First-principles data

YCeLa<sub>2</sub>N<sub>4</sub> (P2/m, no. 10) by r2SCAN => partial DOS of La 5d states at E<sub>F</sub> per eV and La atom 0.48, partial DOS of La 4f states at E<sub>F</sub> per eV and La atom 0.041, partial DOS of Ce 5d states at E<sub>F</sub> per eV and Ce atom 0.24, partial DOS of Ce 4f states at E<sub>F</sub> per eV and Ce atom 1.66, partial DOS of Y 4d states at E<sub>F</sub> per eV and Y atom 0.23, partial DOS of N 2p states at E<sub>F</sub> per eV and N atom 0.034
Nd<sub>5</sub>Ce<sub>3</sub>N<sub>8</sub> (R-3m, no. 166) by r2SCAN => partial DOS of Ce 5d states at E<sub>F</sub> per eV and Ce atom 0.20, partial DOS of Ce 4f states at E<sub>F</sub> per eV and Ce atom 1.86, partial DOS of Nd 5d states at E<sub>F</sub> per eV and Nd atom 0.27, partial DOS of N 2p states at E<sub>F</sub> per eV and N atom 0.042
Bi<sub>7</sub>Pd<sub>12</sub>Ba<sub>2</sub> (P-3, no. 147) by r2SCAN => partial DOS of Ba 5d states at E<sub>F</sub> per eV and Ba atom 0.49, partial DOS of Pd 4d states at E<sub>F</sub> per eV and Pd atom 0.33, partial DOS of Bi 6s states at E<sub>F</sub> per eV and Bi atom 0.034, partial DOS of Bi 6p states at E<sub>F</sub> per eV and Bi atom 0.64
UAsTe (I4/mmm) by r2SCAN => partial DOS of U 6d states at E<sub>F</sub> per eV and U atom 0.13, partial DOS of U 5f states at E<sub>F</sub> per eV and U atom 1.54, partial DOS of As 4s states at E<sub>F</sub> per eV and As atom 0.021, partial DOS of As 4p states at E<sub>F</sub> per eV and As atom 0.22, partial DOS of Te 5s states at E<sub>F</sub> per eV and Te atom 0.003, partial DOS of Te 5p states at E<sub>F</sub> per eV and Te atom 0.095
PtTa<sub>2</sub>Te<sub>6</sub> (C2/m, no. 12) by r²SCAN+rVV10 => partial DOS of Pt 5d states at E<sub>F</sub> per eV and Pt atom 0.14, partial DOS of Ta 5d states at E<sub>F</sub> per eV and Ta atom 1.04, partial DOS of Te 5s states at E<sub>F</sub> per eV and Te atom 0.009, partial DOS of Te 5p states at E<sub>F</sub> per eV and Te atom 0.33
Cu<sub>2</sub>Fr<sub>3</sub>Br<sub>7</sub> (I4/mmm, no. 139) by r²SCAN+rVV10 => partial DOS of Cu 3d states at E<sub>F</sub> per eV and Cu atom 0.54, partial DOS of Br 4p states at E<sub>F</sub> per eV and Br atom 0.24
Al<sub>3</sub>MgCa (I-4m2, no. 119) by r2SCAN => partial DOS of Ca 3d states at E<sub>F</sub> per eV and Ca atom 0.28, partial DOS of Al 3p states at E<sub>F</sub> per eV and Al atom 0.23
TaPd15Sn4 (P4/mmm) by r2SCAN => partial DOS of Ta 5d states at E<sub>F</sub> per eV and Ta atom 0.19, partial DOS of Pd 4d states at E<sub>F</sub> per eV and Pd atom 0.096, partial DOS of Sn 5s states at E<sub>F</sub> per eV and Sn atom 0.004, partial DOS of Sn 5p states at E<sub>F</sub> per eV and Sn atom 0.22